## Co1 Cu2 (001) surface [P2/m], film 6.2 angstroms in thickness
HSEsol results
remark: doubtful: the run may have ended in a false, metastable or unconverged electronic or spin state
work function: 4.78 eV

## Nb10 Ta1 (110) surface [C2/m], film 9.6 angstroms in thickness
hybrid DFT (HSE06) results
work function: 3.49 eV

## As1 Fe1 Mn1 (10-10) surface [P-62m], film 21.4 angstroms in thickness
DFT (r2SCAN) results
work function: 4.23 eV

## orthorhombic Ti3Sn (010) surface, film 15.6 angstroms in thickness
MS1 results
work function: 3.97 eV

## Cu5 Pt2 (001) surface [C2/c], film 6.8 angstroms in thickness
hybrid DFT (HSE06) results
work function: 4.66 eV

## Mo1 O4 Ta1 (100) surface [Cmmm], film 6.9 angstroms in thickness
hybrid DFT (HSE06) results
work function: 4.12 eV

## Au1 Nb1 (100) surface [Cmme], film 7.2 angstroms in thickness
MS-PBEl results
work function: 4.29 eV

## Nb4 O5 (001) surface [P4_2/nmc], film 7.2 angstroms in thickness
r2SCAN+SOC results
work function: 4.14 eV

## scandium monotelluride (ScTe) [P4/nmm], (110) slab, film 5.6 angstroms in thickness
DFT (PBEsol) results
work function: 3.70 eV

## PtPd2Cu [Cmcm], (001) surface, 7.6 Å film
r2SCAN+D3(BJ) results
work function: 5.25 eV

## AgC2S2O6F6 [P-1], sheet, 1 layer
HSE03 results
work function: 7.43 eV

## Au1 Li1 P2 (010) surface [C2/m], film 8.0 angstroms in thickness
DFT (PBEsol) results
work function: 4.98 eV

## Pd1 Se6 W1 Zr1, 2D sheet
DFT (LDA) results
remark: doubtful
work function: 5.72 eV

## La2Ni2Ag [P4/mbm], (101) surface, 10.1 Å film
DFT (r2SCAN) results
work function: 2.70 eV

## IrRhAl2 [Fm-3m], (110) surface, 4.2 Å film
hybrid DFT (HSE06) results
remark: doubtful
work function: 4.95 eV

## Cu4 Mo1 Pt5 (110) surface [P4/mmm], film 3.9 angstroms in thickness
hybrid DFT (HSE06) results
work function: 5.13 eV

## K2N2Cl [C2/m], (010) surface, 12.6 Å film
v2-sregTM results
work function: 1.69 eV

## La2 Pt1 Sn2 (010) surface [C2/m], film 7.0 angstroms in thickness
hybrid DFT (HSE06) results
work function: 3.51 eV

## Pd5Zn [P-62m], (10-10) surface, 8.2 Å film
r2SCAN+D3(BJ) results
work function: 4.61 eV

## C2 Nb1 V2 (11-20) surface [R-3m], film 7.5 angstroms in thickness
hybrid DFT (HSE06) results
remark: doubtful
work function: 3.48 eV

## C6 Nb1 Ti5 (010) surface [C2/m], film 13.8 angstroms in thickness
r2SCAN+SOC results
work function: 3.79 eV

## Hf1 Se4 Te1, substitutional bromine on the selenium site (BrSe) (next to 2 Hf and 1 Te) in a sheet, site fraction 1/24
hybrid DFT (HSE06) results
work function: 4.67 eV

## SrPdZnGe2 [I-4m2], (100) surface, 4.3 Å film
DFT (LDA) results
work function: 3.53 eV

## Mo2 Nb1 (110) surface [I4/mmm], film 11.2 angstroms in thickness
DFT (PBEsol) results
work function: 4.53 eV